Simulation summary

* RbScGeCl6 (P312, #149), -0.75% biaxial strain in the (10-10) plane: HSE06 lowest optical-branch frequency at the BZ center (negative for an imaginary mode) 17.00 cm^-1
* MgTi$_2$Ir$_3$ (#123): HSE06 heat of formation -0.94 eV atom⁻¹
* Ru$_3$CuSi$_2$ (#123): GGA-PBEsol D(E) averaged from about 0.2 eV below to about 0.2 eV above E$_F$ 0.776 states/eV per atom, G$_{VRH}$ 112.2 GPa, Young's modulus (Voigt–Reuss–Hill average) 292.9 GPa, second-order elastic constant C$_{11}$ 415.3 GPa, second-order elastic constant C$_{12}$ 187.5 GPa, second-order elastic constant C$_{13}$ 177.1 GPa
* ordered In$_{0.25}$Ga$_{0.75}$P$_{0.5}$Sb$_{0.5}$ (#156), on the lattice of InAl3P2Sb2: GGA-PBEsol lowest optical-branch frequency at the BZ center (negative for an imaginary mode) 36.92 cm^-1
* HfZrPtS6 (P3m1), +0.75% biaxial strain in the (0001) plane: rVV10 (remark: without LO-TO splitting) ω$_{max}$(Γ) 330 cm^-1
* ordered Mg$_{0.25}$Cd$_{0.75}$ZnZr (#107): r2SCAN+SOC heat of formation -0.13 eV atom⁻¹
* SrAg2Al3 (P6/mmm): LDA calculated band gap 0.00 eV
* SnVS$_3$Se (#156): r2SCAN+rVV10 (remark: without LO-TO splitting) ω$_{max}$(Γ) 355 cm^-1
* ordered SrZr$_{0.5}$Ti$_{0.5}$O$_3$ (#12): rMS-RPBEl heat of formation -3.09 eV atom⁻¹
* TiCuAl6 (Fm-3m): GGA-PBEsol lowest optical-branch frequency at the BZ center (negative for an imaginary mode) 73.05 cm^-1, λ$_e$-ph 0.289, electron mean free path λ (300 K) 12.95 nm
* ZrTiNi (#129): GGA-PBEsol lowest optical-branch frequency at the BZ center (negative for an imaginary mode) 72.82 cm^-1
* ordered Mg$_{0.4}$Zn$_{0.6}$S$_{0.8}$Se$_{0.2}$ (#44): r²SCAN directionally averaged hole effective mass (harmonic mean) 0.607 mₑ